Calculated properties

With r2SCAN, we obtain for a Ga vacancy near the interface of Si3N4 on the polar faces of Al0.25Ga0.75N (0.7 Å into the Al0.25Ga0.75N from interface 1, the metal face, (0001), of Al0.25Ga0.75N against Si3N4, at a site bonded to 4 N) (remark: one site in one model; shallow levels aren't counted; includes a wider rearrangement of the stack) a q(EF = E_VBM), Al0.25Ga0.75N of 1 e and a thermodynamically stable charge state at EF = E_CBM in Al0.25Ga0.75N of -3 e.
Calculations on interstitial O near the interface of SiO2 on the polar faces of Al0.25Ga0.75N (0.4 Å into the amorphous SiO2 from interface 2, the N face, (000-1), of Al0.25Ga0.75N against SiO2, bonded to 1 N + 1 Si at charge +1, bonded to 1 Al + 1 Ga + 1 Si at charge -2) with r2SCAN (remark: one site in one model; shallow levels aren't counted; includes a wider rearrangement of the stack) yield a q(EF = E_VBM), Al0.25Ga0.75N of 1 e and a thermodynamically stable charge state at EF = E_CBM in Al0.25Ga0.75N of -2 e.